{"compound": "a-SiO2 slab with 4.1 surface OH per nm²", "system": "isopropoxodimethylaluminium adsorbed on a full inhibitor layer of bis(dimethylamino)dimethylsilane (bound by SiMe2(NMe2)2 + H* → SiC4H12N* + C2H7N; 2.1 per nm²), less one molecule per cell,, 1.45 nm² supercell", "method": "transition-state theory on r²SCAN+rVV10", "remark": "not checked against measurements; one patch of a glass that a learned potential made; the reference layer relaxed to a lower form; the slab has a lower form; with estimated vibrations", "Arrhenius E_a for molecular desorption at 250 °C [eV]": 1.56, "log10 of the prefactor of molecular desorption in s⁻¹ at 250 °C": 19.2, "base-10 logarithm of the rate constant for desorption of the intact molecule in s⁻¹ at 150 °C": 0.6, "base-10 logarithm of the rate constant for desorption of the intact molecule in s⁻¹ at 250 °C": 4.2, "base-10 logarithm of the rate constant for desorption of the intact molecule in s⁻¹ at 350 °C": 6.6}